DFT results

## alpha-Al2O3 (space group R-3c), platinum interstitial, net spin 1 μB at charge +3 and 0 μB at charge +2
HSE results
remark: the same atoms are lower as another defect
generalized coordinate change ΔQ, charge states +3/+2: 2.02 amu^½ Å
maximum atomic displacement between charge states +3 and +2: 0.20 Å

## 3C-SiC (space group F-43m), Ga on Si's site, net spin 1 μB at charge 0 and 0 μB at charge -1
HSE results
generalized coordinate change ΔQ, charge states 0/-1: 0.85 amu^½ Å
maximum atomic displacement between charge states 0 and -1: 0.08 Å